Simulation summary

According to DFT-PBEsol, rutile-type TiO₂ with 1 B on the Ti sublattice and 1 F on the O sublattice per 16-formula-unit cell (relaxed to zero stress, lowest-energy configuration sampled, SG P1) (remark: not checked against measurements; the rutile cell can't hold a distortion that may lower it) has a lowest zone-center optical phonon (48-atom cell, no LO-TO splitting) of 68 cm-1 and a highest zone-center optical phonon (48-atom cell, no LO-TO splitting) of 1175 cm-1. At the hybrid DFT (HSE06) level, Zn on Si's site near the interface of amorphous SiO2 on amorphous InGaZnO4 (2.3 Å into the amorphous SiO2 from interface 1, at a site bonded to 4 O) (remark: one site in one model; one charge is only metastable; this method missed its lab check) shows a transition level above valence band of amorphous InGaZnO4 (-1/-2) of 2.74 eV, a transition level below conduction band of amorphous InGaZnO4 (-1/-2) of -0.11 eV, a transition level above valence band of amorphous SiO2 (-1/-2) of 3.27 eV and a transition level below conduction band of amorphous SiO2 (-1/-2) of 4.20 eV. At the hybrid DFT (HSE06) level, Re(Ga) in IGZO (InGaZnO₄) [P2/m] (Ga and Zn ordered in rows, charge +2, spin 1, about Cs symmetry, nucleus: Zn with 4 O at 1.93 to 2.07 Å, 3.29 Å from the atom with the most spin, mean of 2 alike) (remark: the isotropic part lacks core polarization) shows an isotropic ⁶⁷Zn hyperfine coupling a of 5.24 MHz and an axial ⁶⁷Zn hyperfine coupling b (A∥ = a + 2b) of 0.25 MHz. At the DD-PBE0 on HSE06 geometries level, Ca(Al)–C(O) in sapphire (aluminium oxide) (charge 0, spin 1/2, about C1 symmetry, nucleus: Ca with 5 O at 2.10 to 2.48 Å and 1 C at 2.31 Å, part of the defect, 2.31 Å from the atom with the most spin) (remark: this charge is never the stable one) shows a quadrupole coupling eQVzz/h of ⁴³Ca of -5.37 MHz and a net spin on the atom (in its Voronoi cell) of 0.006 electrons. According to rev-vdW-DF2, the band of the symmetric Si-C stretch of CH3 bonded to Si (mixed with the Al-N stretch of NH bonded to Al and Si; Si-N stretch of NH bonded to Al and Si; the lower in wavenumber of 2 such; one mode per cell) at the reacting site after the step N-H* + SiMe3(NMe2) → N-SiMe3* + HNMe2 on AlN(10-10), with one NH2 on each top Al and one H on each top N (0.9 nm² cell) (remark: the product may have lower forms; less sure, as it couples to atoms that were held) has a harmonic wavenumber of 537 cm-1. At the HSE06 on r2SCAN+rVV10 geometries level, a free-standing (011) film of 8 cation layers cut from polar orthorhombic (Pca21) ZrO2 (polar axis c, bare) (remark: not checked against measurements; it may have no barrier to the lower form; only metastable) shows a vacuum level at the polarization's positive face minus that at its negative face of -1.86 eV. According to r2SCAN+rVV10, the reaction Al-O + HBr → Al-Br + H-O of one molecule with one Al-O bond in non-crystalline Al₃O₃N (at one 1.95 Å bond picked for a low transition state, with the attacked Al bonded to 4 O and 1 N, and the leaving O to 3 Al at angles of 109° and 138° to the bond, before the molecule comes) (remark: a learned potential made the glass) has a Bader charge of the attacked Al of 2.50 e and a Bader charge of the leaving O of -1.67 e. At the optB88-vdW on rev-vdW-DF2 geometries level, an ordered monolayer of the thiol C12H26S (R-SH → RS* + ½ H2, R = dodecyl) on bare Cu(110) surface (grafting density 4.46 molecules/nm², 2 per simulation cell) (remark: not checked against measurements; without the metal adatoms that real thiolates bind; a thicker slab binds a little more weakly) shows a reaction energy per molecule (from the uncoated surface and the gas, negative if favourable) of -2.81 eV. According to PBEsol at r2SCAN's lattice, Cᵢ–Sn(C) in carbon (C) [Fd3̄m] (charge -1, Cs symmetry, local vibrational mode: the 2nd highest of 5 found about its light atoms) (remark: the defect has a further local mode, which wasn't calculated) has a harmonic wavenumber of 1628 cm-1. According to hybrid DFT (HSE06), interstitial oxygen near the interface of an Al₂O₃ layer on Ga-terminated GaAs(001) (2.4 Å into the GaAs from interface 2, the lower cation-terminated (001) face of GaAs against Al2O3, bonded to 1 As + 1 Ga at charge 0, bonded to 4 Ga at charge -2) (remark: one site in one model; its depth differs with its charge; this method missed its lab check) has an effective correlation energy U (charge -1) of -2.69 eV. According to r2SCAN with HSE06 band edges, Ruᵢ in rhombohedral barium titanium oxide (remark: not converged with the cell's size; a lower state may be missing; less sure for a partly filled d or f shell; a charge may not be stable; an unsure finite-size correction; the carriers may be the host's own; the host's gap is unsure) has a transition level above valence band (+6/+5) of 0.24 eV and a transition level below conduction band (+6/+5) of 3.72 eV. According to DD-r2SCAN, Sr on Hf's site in HfO2 [Pca21] (net spin 1 μB at charge +1 and 0 μB at charge 0) (remark: the same atoms are lower as another defect) has a mass-weighted displacement ΔQ between the charge states (+1/0) of 3.32 amu^½ Å and a largest displacement of an atom between the charge states (+1/0) of 0.22 Å. At the DFT (LDA) level, Zn-doped BaTiO₃ perovskite (1 Zn replacing Ba per 8 f.u.) (space group P4mm, zero stress, pseudocubic axes with a ≤ b ≤ c) (remark: not checked against measurements) shows a lattice constant a of 3.911 Å, a lattice constant b of 3.911 Å, a lattice constant c of 4.026 Å, a volume per formula unit of 61.58 Å³ and a mean bond angle at the anions that join octahedra of 172.0 degrees. According to ωB97M-V/SMD//B3LYP-D4 with 12 explicit outer waters, the reaction [Au(C₃H₄N₂)(H₂O)₃]³⁺ ⇌ [Au(C₃H₄N₂)(OH)(H₂O)₂]²⁺ + H⁺ in aqueous solution (ligand, in any protonation state: pyrazole) (remark: this method missed its lab check; the method's mean absolute error on like measurements is 1.6 log units) has a pKa at 25 °C of -3.3 and a standard Gibbs energy of reaction at 25 °C of -18.6 kJ/mol. At the DFT (r2SCAN) level, an O atom (bonded to 2 In and 1 Ga; 3.80 Å from the defect) at an O vacancy (charge 0; the missing O was bonded to 2 In and 2 Ga; nearest metals Ga at 1.3 Å, In at 1.9 Å, In at 2.2 Å, Ga at 2.6 Å and Ga at 3.6 Å) in a-In-Ga-O (cation ratio In:Ga = 1:1) (remark: such values missed their lab check; a learned potential made the glass) shows a quadrupole coupling C_Q of ¹⁷O of 3.42 MHz and a field-gradient asymmetry η of 0.79. According to hybrid DFT (HSE06), Ge(Mg) in magnesia (MgO) [Fm3̄m] (net magnetization 1 μB (q = +1), 0 μB (q = 0)) (remark: one charge is never the lowest (negative U); such values missed their lab check) has an emission width at 0 K (electron capture at charge +1) of 0.82 eV and an emission width at 0 K (hole capture at charge 0) of 0.76 eV. According to rev-vdW-DF2, the reaction C2* → 2 C* on Ru/Si-terminated CsCl-type RuSi(110) precovered with 12.3 Si per nm² (0.97 nm² surface supercell) (remark: the saddle has no imaginary mode on a rigid slab) has a C-C distance in the transition state (breaking bond) of 2.62 Å, a net Bader charge on the adsorbate in the transition state of -3.94 e and a zero-point correction to the forward barrier of -0.04 eV. At the DFT (r2SCAN) level, an O atom (bonded to 2 Ga and 1 Zn; 3.09 Å from the defect) at an O vacancy with one H 2.8 Å away (charge -1; as H on metal; the missing O was bonded to 3 Ga; the metals nearest to the vacant site are Ga at 1.5 Å, Ga at 1.6 Å, Ga at 2.5 Å, Zn at 3.3 Å and Zn at 3.7 Å) in a-Ga-Zn-O (cation ratio Ga:Zn = 1:2) (remark: not checked against measurements; a learned potential made the glass; metals trap two of the electrons, and in HSE06 such forms are almost never as stable as charge +1; without the cell's charged background, about 0.2 eV higher per unit of positive charge; with the core hole its sign may differ) shows an initial-state O 1s binding-energy shift (relative to its element's mean in the defect-free film) of 0.03 eV and an initial-state O 1s binding-energy shift (relative to the same atom without the defect) of 0.00 eV. According to ωB97M-V//ωB97X-D3(BJ), the reactant complex of the gas-phase oxidative addition Cu(acac) + CH3OH → CuH(CH3O)(acac) (singlet; acac: acetylacetonate) (remark: not checked against measurements) has an enthalpy at 298 K relative to the separated reactants of -70.9 kJ/mol. According to rev-vdW-DF2, the reaction RhCl(PF3)2* → Rh(PF3)2* + Cl* on Rh(111) precovered with 15.9 Zn per nm² (1.57 nm² cell) (remark: this method missed its lab check on clean surfaces' barriers) has an energy of the transition state relative to the gas-phase reactant of -2.50 eV and an energy of the transition state less that on the clean surface, both relative to the gas of 0.75 eV. According to LAK, interstitial O in a stack of amorphous HfO2 and amorphous SiO2 between TiN(001) electrodes with 1.7 more O per nm² (4.2 Å from the electrode's outer plane at interface 1 (with the amorphous HfO2), in the amorphous HfO2, 8.6×10¹³ per cm²) (remark: one site in one model; the defect moves or rebonds away from this site; includes a wider rearrangement of the stack; another form of the defect shifts it differently; only its sign was checked against measurements) has a shift of the electron barrier (positive if the effective work function rises) of 0.19 eV. According to r2SCAN-D4/SMD//B3LYP-D4, the aqueous oxidation of the Ge-Ge bond of Ge(OH)2-Ge on an edge of a ten-atom cage cut from germanium and capped with H, as on a (100) face (a cluster model of germanium) by peracetic acid (3 further explicit waters, etchant at 1 mol/L, multistep oxidation) (remark: this method missed its lab check) has a Gibbs energy of the product complex relative to the separated reactants (25 °C) of -350.8 kJ/mol. According to rev-vdW-DF2, the reaction Al(dmap)(CH3)* → Al(dmap)* + CH3* on Al-terminated Ni2Al3(10-11) (dmap: 1-dimethylamino-2-propoxide) has a Al-C distance in the transition state (breaking bond) of 2.44 Å, a magnitude of the transition state's imaginary frequency (rigid slab) of 42 cm-1, a net Bader charge on the adsorbate in the transition state of -0.84 e and a zero-point correction to the forward barrier of -0.03 eV. At the TASK level, a Si vacancy near the interface of Hf0.5Zr0.5O2/SiO2 on Si(001) (1.7 Å into the Si from interface 1, the upper (001) face of Si against SiO2, at a site bonded to 4 Si) (remark: one site in one model; a nearby site is lower; a lower state of another sort isn't counted; the defect moves or rebonds away from this site; includes a wider rearrangement of the stack; the same calculation in HSE06 missed its lab check) shows an effective correlation energy U (charge +1) of -0.62 eV and an effective correlation energy U (charge 0) of 2.48 eV. At the DFT-PBEsol level, randomly placed Sn atoms on Ru sites in Ru [P63/mmc] (6.2 per 100 lattice sites) shows a shortest distance from Sn to the nearest Sn of 2.86 Å, a shortest distance from Sn to the nearest Ru of 2.63 Å and a shortest distance from Ru to the nearest Ru of 2.52 Å. According to DFT (r2SCAN), aluminum arsenide (AlAs) [F4̄3m] (constant hydrostatic P = 8 GPa, tension ∥ [100], other σij relaxed, σ and ε referenced to the state under P alone) (remark: past the first instability in r2SCAN) has a transverse strain (along [010], at 22.5% tensile strain) of -6.0 %, a transverse strain (along [010], at 25% tensile strain) of -6.4 %, a transverse strain (along [010], at 27.5% tensile strain) of -6.8 %, a transverse strain (along [010], at 30% tensile strain) of -7.5 %, a transverse strain (along [010], at 32.5% tensile strain) of -8.5 % and a transverse strain (along [010], at 35% tensile strain) of -10.3 %. At the HISS level, interstitial H near the β-Ga₂O₃(2̄01)/a-SiO₂ interface (on the a-SiO₂ side, 1.6 Å from interface 2, bonds: 1 O at charge +1, 1 Ga at charge -1) (remark: one site in one model; a metastable level in HSE06; the H stays a proton, with its electrons on the stack's own atoms; the same calculation in HSE06 missed its lab check) shows a transition level above valence band of β-Ga2O3 (0/-1) of 2.59 eV. At the RPBE level, a 4-atom Mg cluster on bare tetragonal W2N(001), of the β-Mo2N type (lowest form found, unreacted with the surface) (remark: the same calculation in r2SCAN+rVV10 missed its lab check; a larger cell may hold a lower, longer shape; the surface is metastable, as it has a lower form) shows a binding energy per atom against isolated adatoms (positive if bound) of 0.31 eV, an energy to detach one atom as an isolated adatom of 0.58 eV, an energy per atom relative to the bulk metal of -0.41 eV, a binding energy per atom against free atoms (positive if bound) of 1.74 eV and an energy to split into adsorbed clusters of 2 and 2 atoms of 0.73 eV. According to DFT-PBEsol, interfacial Cu at coincident Ir(111)/TiN(001) (one solute atom per 1.02 nm², with TiN strained 3.6% and 0.3% to fit a 16:11 surface-cell match at 4.3° rotation) (remark: not checked against measurements; an idealized interface, with no sites tried inside the TiN) has a segregation energy from a substitutional site in bulk Ir (negative if bound) (most stable site) of -0.43 eV. At the LAK on r2SCAN geometries level, a Ga atom (bonded to 4 O; 3.39 Å from the defect) at interstitial H (charge -1; as H on metal; nearest metals In at 1.7 Å, In at 2.7 Å, In at 2.9 Å, In at 3.3 Å and In at 3.4 Å) in a-In-Ga-O (cation ratio In:Ga = 2:1) (remark: such values missed their lab check; a learned potential made the glass; usually not the lowest form at this charge; includes a lasting rearrangement of the glass) shows a quadrupole coupling C_Q of ⁷¹Ga of -16.2 MHz. According to RPBE on rescaled r2SCAN geometries, an unsupported (001) film with a thickness of 0.59 nm, made of tantalum arsenide (TaAs) [I4₁md] (thickness: 4 atomic layers, termination: asymmetric (Ta on top), adsorbate: O (ordered, top side only), coverage: 8.4 atoms/nm²) has a density of states at the Fermi level (per atom of the conductor) of 0.355 states/(eV atom). According to RPBE//rev-vdW-DF2, the reaction Zr(CH3O)(MeCp)(CH3)* → Zr(CH3O)(MeCp)* + CH3* on Al-terminated D023-ZrAl3(110) (remark: this method puts whole depositions too far uphill) has a reaction energy (each species adsorbed separately) of -0.48 eV.